RPBE gives the H-decorated asymmetric Σ75 (3 -4 0)/(2 -11 10) grain boundary (52.2°) in bcc Mo (lowest arrangement found, 5.37 solute atoms per nm²) (remark: not checked against measurements; a lower structure may exist) an average segregation energy per solute atom, referenced to the solute's most stable site in bulk Mo (negative = bound) of -0.80 eV.